1. Mg5CdS6 [C2/m], (131) surface, ending in Mg5CdS6 over Mg5CdS6: DFT (r2SCAN) surface energy per unit area 0.47 J/m2
2. Mg2Mo3O8 [P63mc, No. 186], Nb-for-Mo substitution: hybrid DFT (HSE06) trap level E_t − E_v (+/0) 0.71 eV, trap depth E_c − E_t (+/0) 1.20 eV, trap level E_t − E_v (0/−) 1.41 eV, trap depth E_c − E_t (0/−) 0.49 eV
3. MgV6O15(201) surface [Cm, No. 8], terminated by O over V: DFT (r2SCAN) work function Φ 6.39 eV
4. RhRuS4(100) surface [P21/c, No. 14], terminated by S over Ru: DFT (r2SCAN) work function Φ 4.50 eV
5. anti-Ruddlesden-Popper Ca4Sb2O(110) surface, terminated by a half-occupied layer of Ca over Ca2Sb2O: r2SCAN+rVV10 surface energy per unit area 0.91 J/m2
6. CsCl-type FeSi(111) surface, terminated by a half-occupied layer of Fe over Si: DFT (r2SCAN) outward displacement of the outermost Fe atoms relative to the slab centre -0.22 angstrom
7. Mg2Au3Zn [P4/mmm], (100) surface, ending in half a plane of Au over Mg2Zn: DFT (r2SCAN) work function Φ 4.46 eV
8. L12-ordered CoPt3(110) surface, terminated by a half-occupied layer of CoPt over 2 Pt: DFT (r2SCAN) surface energy per unit area 2.10 J/m2
9. La2MgNiO6 [R-3, No. 148], Al-for-Mg substitution: r2SCAN with HSE06 band edges (remark: further charges may be stable) no. of unpaired e⁻ (charge +1) 0.00, no. of unpaired e⁻ (charge 0) 1
10. InGaZnO4 [P2/m, No. 10], vacancy-Sn pair (v_Zn–Sn_Ga), an ordered alloy: DFT (r2SCAN) (remark: the host may rearrange around Sn_Ga–v_Zn(+2); a lower state of Sn_Ga–v_Zn(+2) may be missing; the host may rearrange around v_Zn(+1); a lower state of v_Zn(+1) may be missing) binding energy E_b (Sn_Ga^+ + v_Zn^+ ⇌ (Sn_Ga–v_Zn)^2+, positive = bound) 0.25 eV
11. Sr2CaMoO6(10-1) surface [P21/c, No. 14], terminated by O over O and O: DFT (r2SCAN) surface energy per unit area 1.08 J/m2
12. 4H-SiC, S-Mg pair (S_C–Mg_Si): DFT (r2SCAN) lowest energy found at a separation of 3.15 Å relative to the nearest-neighbor pair (charge state 0) 0.55 eV, lowest energy found at a separation of 3.61 Å relative to the nearest-neighbor pair (charge state 0) 1.05 eV, lowest energy found at a separation of 4.4 Å relative to the nearest-neighbor pair (charge state 0) 1.20 eV